PBE predicts that monoclinic AgCs₅S₂Se [Cm] has a mean nearest-neighbor distance dNN(Se) of 2.754 angstrom and a mean nearest-neighbor distance dNN(S) of 2.528 angstrom.